We ran r2SCAN on the (001) face of orthorhombic PtLaSi2 [Cmcm, no. 63] (terminated by PtLaSi2 over PtLaSi2) and found that its isotropic surface stress f (tensile positive) is 2.0 N/m.

When the (11-20) face of rhombohedral HgMgTe2 [R3m, no. 160] (terminated by HgMgTe2 over HgMgTe2, from the bulk band edges) is calculated with r2SCAN+rVV10, the CBM depth below vacuum is 4.8 eV.